Calculated properties

Crystal; Symmetry; Case; Theory; Remark; Surface energy σ [J m-2]
BaSrAgBi(1 1 0) slab; No. 216; 5.7 Å thick; r²SCAN+SOC; doubtful: it includes the strain energy of another functional's geometry; 0.5
D019 WIr₃(101̄1) slab; No. 194; 12.9 Å thick; PET-OMat-S (machine-learned potential); -; 3.1